DFT (r2SCAN) run on CaTaNi10 (space group Pmmm) finished: atomic volume = 12.6 Å3/atom
DFT (r2SCAN) run on Y5Ag (space group C2/m) finished: atomic volume = 30.4 Å3/atom
DFT (r2SCAN) run on AuGaSn3 (space group C2/c) finished: atomic volume = 24.1 Å3/atom
DFT (r2SCAN) run on Ba2RhGa7 (space group P-4m2) finished: atomic volume = 21.8 Å3/atom
DFT (r2SCAN) run on Y3InN2 (space group P63/mmc) finished: atomic volume = 18.9 Å3/atom
DFT (r2SCAN) run on Pd3Au2Ga2 (space group C2/m) finished: atomic volume = 16.1 Å3/atom
r²SCAN+U run on ordered In0.5Ga0.5CrO3 (space group R3) finished: atomic volume = 10.4 Å3/atom
r²SCAN+U+rVV10 run on K5MnCl8 (space group Cmmm) finished: atomic volume = 33.0 Å3/atom
DFT (r2SCAN) run on Y2Si (space group C2/m) finished: atomic volume = 25.8 Å3/atom
r²SCAN+rVV10 run on MgIn5Te8 (space group C2) finished: atomic volume = 36.0 Å3/atom
DFT (r2SCAN) run on Y2Sc3Se6 (space group C2/m) finished: atomic volume = 23.5 Å3/atom
DFT (r2SCAN) run on Ca2Mg3Ga2 (space group C2/m) finished: atomic volume = 24.5 Å3/atom